Calculated properties

Within MVS, AuPt (10-10) in P63/mmc, hexagonal (12.1 Å film) is found to have an E_vac − EF of 5.19 eV.
A 2D sheet of neodymium tritelluride in Cmcm, orthorhombic (2 layers) was studied in rVV10 (remark: doubtful), where its E_vac − EF equals 5.23 eV.
Within DFT (PBEsol), the (100) surface of La2SnSe5 in Pbam (12.1 Å film) (remark: doubtful) is found to have an E_vac − EF of 5.25 eV.
Within hybrid DFT (HSE06), Au3Cu (311) in Pm-3m, cubic (3.6 Å film) is found to have an E_vac − EF of 4.67 eV.
Sc3Se (001) in Cmcm, orthorhombic (12.7 Å film) was studied in r²SCAN+D3(BJ)-ATM+SOC, where its E_vac − EF equals 3.17 eV.
The (100) surface of Sc2Ru3In in Cmmm (6.6 Å film) was studied in r²SCAN+D3(BJ)-ATM, where its E_vac − EF equals 4.36 eV.
A (001) film of WCr (about 13 Å thick ({110} on the underlying cubic axes)) was studied in DFT (r2SCAN), where its E_vac − EF equals 4.89 eV.
Within DFT (PBEsol), AsC2Cr4Ge (11-20) in P-6m2, hexagonal (5.9 Å film) is found to have an E_vac − EF of 4.59 eV.
PtSTe (001) in P21/m, monoclinic (13.4 Å film) was studied in DFT (PBEsol), where its E_vac − EF equals 4.72 eV.
Within hybrid DFT (HSE06), a 2D sheet of NbSe4Zr is found to have an E_vac − EF of 5.09 eV.
FeIr2Ti3 (110) in P4/mmm, tetragonal (8.2 Å film) was studied in DFT (r2SCAN) (remark: doubtful), where its E_vac − EF equals 4.32 eV.
Within DFT (LDA), a (001)-cut slab of MgO4Ru (about 8 Å thick ({101} on the underlying tetragonal axes), with Se for the outermost O) is found to have an E_vac − EF of 5.85 eV.
Within DFT (r2SCAN), a 2D sheet of cobalt monotelluride in P4/nmm, tetragonal (1 layer) is found to have an E_vac − EF of 4.20 eV.
Within DFT (r2SCAN), the (110) surface of Ti3FeN in Cmcm (5.7 Å film) is found to have an E_vac − EF of 2.99 eV.
Within GAM, GeScZr (001) in P4/nmm, tetragonal (7.5 Å film) is found to have an E_vac − EF of 3.06 eV.
CuPt2Ti (110) in P4/mmm, tetragonal (11.4 Å film) was studied in DFT (PBEsol), where its E_vac − EF equals 4.85 eV.